Formula; Case; Method; Remark; d(C_ads–Mo_surf), shortest [Å]; d(H_ads–Mo_surf), shortest [Å]; d(O_ads–Mo_surf), shortest [Å]; Longest C-H bond length in the adsorbate [Å]; r(C–C) within the adsorbate [Å]; Carbon–oxygen bond length in the adsorbate [Å]
CH2CH2OH(ad) on a Mo(110) slab preloaded with 2.3 acac ligands per nm²; 1.75 nm² cell, acac: acetylacetonate; rev-vdW-DF2; the layer has a lower arrangement that the search missed; 2.38; 2.17; 2.23; 1.13; 1.52; 1.47